Computed values

| Crystal | Space group | System | Method | Calculated smallest direct gap [eV] |
|---|---|---|---|---|
| tetragonal ordered CuIn0.5Al0.5S2 | #121 | uniaxial [001] strain of -4.5% | AM05 | 0.572 |